| Formula | Space group | experiment | Method | Remark | Result |
|---|---|---|---|---|---|
| monoclinic MoPtSe4 (molybdenum platinum selenide) | P2/m | - | rVV10 | not the ground state | mean distance from the Mo site to its 6 nearest neighbours 2.589 Å |
| hexagonal mercury sulfide (HgS) | P63mc | HgS (cinnabar (alpha), P3121): band gap = 2.1 eV (direct) | HSE06 | - | computed band gap 0.4 eV |